DFT results

r²SCAN+rVV10 predicts that one NH3 molecule in a-SiCN:H with 39 at.% H (modeled as Si36N22C28H54) (at one cell's bottleneck, in a ring of 13 Si, 10 C and 3 N atoms, centred 1.84 Å from the nearest atom of the undisturbed glass, closest contact H to H 2.01 Å, at the transition state) (remark: the glass is a bond-switching model) has a highest harmonic frequency of the guest (host atoms fixed) of 3580 1/cm, a 2nd highest harmonic frequency of the guest (host atoms fixed) of 3550 1/cm, an ω_harm of the guest (3rd highest mode, fixed host) of 3440 1/cm, a 4th highest harmonic vibrational wavenumber of the guest in the rigid glass of 1650 1/cm, a 5th highest harmonic vibrational wavenumber of the guest in the rigid glass of 1640 1/cm and a 6th highest harmonic vibrational wavenumber of the guest in the rigid glass of 1120 1/cm. r²SCAN+rVV10 gives one H2O molecule in ordinary-density a-SiO2 constructed with a bond-switching algorithm (at one cell's bottleneck, in a ring of 8 Si and 8 O atoms, centred 1.98 Å from the nearest atom of the undisturbed glass, closest contact H to O 1.60 Å, at the transition state) (remark: the glass is a bond-switching model) a 7th highest harmonic vibrational wavenumber of the guest in the rigid glass of 370 1/cm and a 8th highest harmonic vibrational wavenumber of the guest in the rigid glass of 240 1/cm. r²SCAN+rVV10 predicts that one triplet O2 molecule in organosilicate glass (SiCOH) with two methyl groups to three Si (modelled as Si27C18O45H54) (at one cell's lowest site, centred 2.82 Å from the nearest atom of the undisturbed glass, closest contact O to H 2.61 Å, at rest) (remark: the glass is a bond-switching model; the search can miss sites where the gas takes an electron or reacts) has a highest harmonic frequency of the guest (host atoms fixed) of 1630 1/cm, a 2nd highest harmonic frequency of the guest (host atoms fixed) of 80 1/cm, an ω_harm of the guest (3rd highest mode, fixed host) of 80 1/cm, a 4th highest harmonic vibrational wavenumber of the guest in the rigid glass of 60 1/cm, a 5th highest harmonic vibrational wavenumber of the guest in the rigid glass of 50 1/cm and a 6th highest harmonic vibrational wavenumber of the guest in the rigid glass of 40 1/cm.